Simulation summary

At the HSE06 hybrid DFT level, CoPt3 (space group R-3m) shows an electronic density of states near the Fermi level (within about 0.2 eV) of 0.449 states/eV per atom, a spin polarization near the Fermi level of -9.06 % and a highest spin magnetic moment among all atomic sites of 2.357 Bohr magnetons. In the lab, CoPt3 (Cu3Au type, Pm-3m) shows an ordered moment of 1.64 μB (for Co, atomically ordered).

According to HSEsol, TaBS (space group R-3m) (constrained to the TaBSe lattice) has an electronic density of states near the Fermi level (within about 0.2 eV) of 0.128 states/eV per atom.

At the r2SCAN meta-GGA level, Hf2Mo (space group Cmcm) (-1% strain applied along the [010] axis) shows an electronic density of states near the Fermi level (within about 0.2 eV) of 1.022 states/eV per atom.

At the HISS level, OsTlOCl4 (space group C2/m) (+3% (100) biaxial strain) shows an electronic density of states near the Fermi level (within about 0.2 eV) of 0.286 states/eV per atom.

According to rSCAN, TaHfMo4 (space group P-3m1) (constrained to the TaNbMo4 lattice) has an electronic density of states near the Fermi level (within about 0.2 eV) of 0.706 states/eV per atom.

According to optB88-vdW, rocksalt HfN (under +1.8% shear between [110] and [001]) has an electronic density of states near the Fermi level (within about 0.2 eV) of 0.305 states/eV per atom, a mean Fermi velocity ⟨v_F⟩ of 10.75 10⁵ m/s, an elastic strain energy of 1.353 meV atom⁻¹ and a shear component of the stress tensor of 2.117 GPa.

At the HSE06 hybrid DFT level, Zr4CB3 (space group P2/m) shows an electronic density of states near the Fermi level (within about 0.2 eV) of 0.341 states/eV per atom.

According to rMS-RPBEl, SrZrPd2 (space group P4/mmm) (-1% biaxial strain in the (001) plane) has an electronic density of states near the Fermi level (within about 0.2 eV) of 0.642 states/eV per atom, a mean Fermi velocity ⟨v_F⟩ of 4.187 10⁵ m/s, an elastic strain energy of 2.157 meV atom⁻¹ and an average in-plane stress (tensile positive) of -1.396 GPa.

At the GGA-PBEsol level, MoPt3 (space group Pmmm) shows an electronic density of states near the Fermi level (within about 0.2 eV) of 0.718 states/eV per atom, a mean Fermi velocity ⟨v_F⟩ of 5.324 10⁵ m/s, a directionally averaged bare plasma frequency of 6.593 eV and a (ρλ)_avg over directions of 7.164 10⁻¹⁶ Ω m².

At the HSE06 hybrid DFT level, Pt2Mo-type VNi2 (-2.4% (001) biaxial strain) shows an electronic density of states near the Fermi level (within about 0.2 eV) of 0.535 states/eV per atom, a mean Fermi velocity ⟨v_F⟩ of 5.474 10⁵ m/s, an elastic strain energy of 17.76 meV atom⁻¹ and an average in-plane stress (tensile positive) of -11.27 GPa.

At the HSE06 hybrid DFT level, Pd4PtAg4 (space group I4/mmm) (-1% strain applied along the [001] axis) shows an electronic density of states near the Fermi level (within about 0.2 eV) of 0.349 states/eV per atom, an elastic strain energy of 0.170 meV atom⁻¹ and an axial stress under uniaxial loading (tensile positive) of -0.559 GPa.

At the HISS level, ZrAu4 (space group I4/m) (constrained to the TiAu4 lattice) shows an electronic density of states near the Fermi level (within about 0.2 eV) of 0.160 states/eV per atom.